Simulation summary

Crystal	Case	Method	Remark	Energy barrier to the tetragonal phase [meV per formula unit]
HfO2:Cd (Pca2₁, 9.38% cation-site substitution, 4.69% of O sites vacant for charge balance)	stress-free, single Hf29Cd3O61 special quasirandom structure, collective polarization reversal through the nonpolar tetragonal intermediate	r²SCAN+rVV10	not checked against measurements; the tetragonal structure is distorted; the reversed state isn't stable	25.9
polar ZrO2 (Pca2_1, No. 29) with 12.5% La occupancy of the cation positions, the dopants grouped on adjoining sites and 3.12% of the O positions left empty to compensate	mechanically free, Zr28La4O62 cell, homogeneous polarization reversal along the pathway through the tetragonal polymorph	r²SCAN+rVV10	not checked against measurements; the polar phase is strongly distorted; the tetragonal structure is distorted; the reversed state isn't stable	7.3
polar orthorhombic (Pca2_1) ZrO2, Ge on 6.25% of cation sites, uncompensated O vacancies on 3.12% of O sites	stress-free, single Zr30Ge2O62 special quasirandom structure, collective polarization reversal through the nonpolar tetragonal intermediate	HSE06 on r²SCAN+rVV10 geometries	not checked against measurements; the tetragonal structure is distorted; the reversed state isn't stable	21.6
ZrO2:Mg (Pca2₁, 3.12% cation-site substitution, 1.56% of O sites vacant for charge balance)	(111)-oriented film at -3% epitaxial strain, biaxial, one Zr31MgO63 special quasirandom structure, uniform switching through the t-phase	HSE06 on r²SCAN+rVV10 geometries	not checked against measurements; the tetragonal structure is distorted; the reversed state isn't stable	16.7
polar orthorhombic (Pca21) ZrO2 with Si on 12.5% of the cation sites, with the dopants filling adjacent cation planes in turn, normal to the polar phase's a axis	stress-free, Zr28Si4O64 cell, uniform polarization reversal through the tetragonal structure	r²SCAN+rVV10	not checked against measurements; the tetragonal structure is distorted; the reversed state isn't stable	10.2
charge-compensated Al/Ge co-doped polar orthorhombic ZrO2 (Pca2_1) with Al on 6.25% and Ge on 3.12% of cation sites and vacancies on 1.56% of O sites	stress-free, single Zr29Al2GeO63 special quasirandom structure, collective polarization reversal through the nonpolar tetragonal intermediate	r²SCAN+rVV10	not checked against measurements; the polar phase is strongly distorted; the reversed state isn't stable	4.8
Hf0.5Zr0.5O2:Gd (Pca2₁, 18.8% cation-site substitution, 4.69% of O sites vacant for charge balance)	stress-free, single Hf13Zr13Gd6O61 special quasirandom structure, collective polarization reversal through the nonpolar tetragonal intermediate	r²SCAN+rVV10	not checked against measurements; the polar phase is strongly distorted; a more distorted form of the stress-free polar phase is lower; the tetragonal structure is distorted; the reversed state isn't stable	5.2
polar Pca2₁ Hf0.5Zr0.5O2 with anion-site N at 6.25% and charge-compensating O vacancies at 3.12% of the O sites	stress-free, single Hf16Zr16O58N4 special quasirandom structure, collective polarization reversal through the nonpolar tetragonal intermediate	r²SCAN+rVV10	not checked against measurements; the reversed state isn't stable	19.5